DFT results

Compound  Space group  Case  Theory  Remark  Result
Pt$_2$Cu$_4$Al$_9$  R3  Pt-site Au (AuPt) (site 2 of 2), sublattice concentration 1/4  HSE06  -  density of states within about 0.4 eV of the Fermi level 0.199 states/eV per atom
CaAu2In  Fm-3m  Ga substituting for Au, 1 in 16  PBEsol  doubtful  substitution energy 0.57 eV
MgAgAs-type TiPtGe  -  Ge-site Mg (MgGe), sublattice concentration 1/8  PBEsol  doubtful: the moment doesn't fit the electron count, so bands are partly filled on this k-mesh  net spin moment of the cell 1.785 μB; largest spin moment on one atom 0.441 μB
CoPt2Cu  P4/mmm  (110) surface, 7.6 Å film  PET-OMat-S (machine-learned potential)  -  surface energy 1.98 J/m2
InB$_5$N$_4$As$_2$  Cm  neutral B vacancy (VB) (site 3 of 5), 36-atom supercell, elemental reference states  HSE06  doubtful: it includes the strain energy of another functional's geometry  formation energy -0.21 eV
TiPd9Al2  P4/mmm  neutral Ti vacancy, 48-atom cell, from the pure elements  r²SCAN  doubtful  formation energy 3.75 eV
KLiS  -  thin film exposing the (100) face, t ≈ 13 Å, outermost K atoms replaced with Na  HISS+SOC  -  calculated smallest direct gap 4.079 eV
Cu$_2$GeTe$_3$  P1  -  HSE06  -  density of states within about 0.4 eV of the Fermi level 0.134 states/eV per atom